A top Ti atom (originally bonded to 5 O) carrying 2 acnac (the surface has 2 H on its O atoms; acnac = 4-iminopent-2-en-2-olate) on clean (110) facet of rutile-structured TiO2 (1.15 nm² surface cell) was studied in r²SCAN+rVV10 (remark: a state may be metastable; crowded by its periodic images; sensitive to the slab's thickness), where its Bader charge of the Ti atom equals 2.32 e, its total Bader charge of the ligands equals -0.98 e, its outward displacement of the Ti atom equals 2.82 Å, its length of the Ti atom's shortest bond to the surface equals 1.90 Å and its number of the Ti atom's remaining bonds to the surface equals 2.